With r2SCAN with HSE06 band edges, we obtain for Nb on Zr's site in Ca2ZrO4 in Pbam (in the growth that favours it most) a defect formation energy at the valence band maximum (q = +1) of -3.53 eV, a defect formation energy at the valence band maximum (q = 0) of 0.56 eV and a defect formation energy at the valence band maximum (q = -1) of 5.54 eV.
With r2SCAN with HSE06 band edges, we obtain for a tantalum substitutional on tungsten in beta-tungsten(VI) oxide in Pbcn (in the growth limit that most favours this defect) a defect formation energy at the valence band maximum (q = -1) of 2.63 eV.
With r2SCAN with HSE06 band edges, we obtain for a chlorine substitutional on oxygen in scheelite-type lutetium orthovanadate (in the growth limit that most favours this defect) (remark: further charges may be stable) a defect formation energy at the valence band maximum (q = +1) of -1.13 eV.
With r2SCAN with HSE06 band edges, we obtain for K on Ba's site in BaCaO2 in Pnma (in the growth that favours it most) a defect formation energy at the valence band maximum (q = 0) of 0.65 eV.
With r2SCAN with HSE06 band edges, we obtain for a vanadium substitutional on zirconium in barium zirconium borate in R-3 (in the growth limit that most favours this defect) a defect formation energy at the valence band maximum (q = +1) of -1.37 eV, a defect formation energy at the valence band maximum (q = 0) of 0.76 eV, a defect formation energy at the valence band maximum (q = -1) of 4.02 eV and a defect formation energy at the valence band maximum (q = -2) of 8.90 eV.
Calculations on the nickel interstitial in hafnia in Pca21 (in the growth limit that most favours this defect) with r2SCAN with HSE06 band edges (remark: further charges may be stable) yield a defect formation energy at the valence band maximum (q = +1) of 0.21 eV.
With r2SCAN with HSE06 band edges, we obtain for an arsenic interstitial in sodium thioarsenite in P213 (in the growth limit that most favours this defect) (remark: further charges may be stable) a defect formation energy at the valence band maximum (q = +3) of -0.33 eV.
With r2SCAN with HSE06 band edges, we obtain for O on F's site in Ca2NF in Fd-3m (in the growth that favours it most) (remark: further charges may be stable) a defect formation energy at the valence band maximum (q = 0) of 0.86 eV.